* a single Au adatom at an A step (with a square microfacet) of Ni(111): transition-state theory on r2SCAN+rVV10 with RPBE's prefactor (remark: this method missed its lab check on barriers; only a scale, as the barrier is under 3 kT) hop frequency per pathway on the terrace at 100 °C 5e+10 s⁻¹, hop frequency per pathway on the terrace at 250 °C 1.2e+11 s⁻¹, hop frequency per pathway on the terrace at 400 °C 1.9e+11 s⁻¹
* lone Ru adatom at an A step (square microfacet) of Ru(0001), with Ag at every third step-edge site: transition-state theory on PBEsol (remark: the same calculation in r2SCAN+rVV10 missed its lab check on barriers; the adatom is metastable, as it's lower once it enters or rearranges the surface; the added element's arrangement is assumed) hop frequency per pathway on the terrace at 25 °C 5.5e-05 s⁻¹, hop frequency per pathway on the terrace at 100 °C 0.13 s⁻¹, hop frequency per pathway on the terrace at 250 °C 900 s⁻¹, hop frequency per pathway on the terrace at 400 °C 120000 s⁻¹
* isolated Rh adatom at the A-type step (square microfacet) of Cu(111): transition-state theory on PBEsol with r2SCAN+rVV10's prefactor (remark: the same calculation in r2SCAN+rVV10 missed its lab check on barriers; the adatom is metastable, as it's lower once it enters or rearranges the surface) hop frequency per pathway on the terrace at 25 °C 4.9e+10 s⁻¹, hop frequency per pathway on the terrace at 100 °C 1e+11 s⁻¹
* Rh monomer at an A step, the kind with square microfacets, on Rh(111): transition-state theory on r2SCAN+rVV10 with PBEsol's prefactor (remark: this method missed its lab check on barriers; the slab's magnetism may be an artefact; only a scale, as the barrier is under 3 kT) hop frequency per pathway on the terrace at 400 °C 1.4e+11 s⁻¹
* single Ir adatom at a B-type step on Ir(111) with Ag in every other edge site: transition-state theory on r2SCAN+rVV10 (remark: this method missed its lab check on barriers; the adatom is metastable, as it's lower once it enters or rearranges the surface; the added element's arrangement is assumed) hop frequency per pathway on the terrace at 25 °C 8500 s⁻¹, hop frequency per pathway on the terrace at 100 °C 430000 s⁻¹, hop frequency per pathway on the terrace at 250 °C 3.7e+07 s⁻¹, hop frequency per pathway on the terrace at 400 °C 4.4e+08 s⁻¹
* a single Mo adatom at a close-packed step, with Bi in every second site of its edge, of Mo(110): transition-state theory on RPBE with r2SCAN+rVV10's prefactor (remark: the same calculation in r2SCAN+rVV10 missed its lab check on barriers; the adatom is metastable, as it's lower once it enters or rearranges the surface; the added element's arrangement is assumed) hop frequency per pathway on the terrace at 25 °C 2600 s⁻¹, hop frequency per pathway on the terrace at 100 °C 160000 s⁻¹, hop frequency per pathway on the terrace at 250 °C 1.7e+07 s⁻¹, hop frequency per pathway on the terrace at 400 °C 2.3e+08 s⁻¹
* single Ru adatom at an A step (with a square microfacet) of fcc Co(111): transition-state theory on r2SCAN+rVV10 with RPBE's prefactor (remark: this method missed its lab check on barriers; only a scale, as the barrier is under 3 kT) hop frequency per pathway on the terrace at 25 °C 5e+11 s⁻¹, hop frequency per pathway on the terrace at 100 °C 6.6e+11 s⁻¹, hop frequency per pathway on the terrace at 250 °C 9e+11 s⁻¹, hop frequency per pathway on the terrace at 400 °C 1.1e+12 s⁻¹
* adsorbed Cu monomer at a type-B step (triangular microfacet) on Pt(111): transition-state theory on RPBE with PBEsol's prefactor (remark: the same calculation in r2SCAN+rVV10 missed its lab check on barriers; the program warned about an electronic state; only a scale, as the barrier is under 3 kT) hop frequency per pathway on the terrace at 400 °C 1.7e+11 s⁻¹
* single Al adatom at a B-type step on Al(111) with In in every other edge site: transition-state theory on r2SCAN+rVV10 (remark: this method missed its lab check on barriers; the adatom is metastable, as it's lower once it enters or rearranges the surface; the added element's arrangement is assumed; only a scale, as the barrier is under 3 kT) hop frequency per pathway on the terrace at 100 °C 2.1e+11 s⁻¹, hop frequency per pathway on the terrace at 250 °C 4.4e+11 s⁻¹, hop frequency per pathway on the terrace at 400 °C 6.6e+11 s⁻¹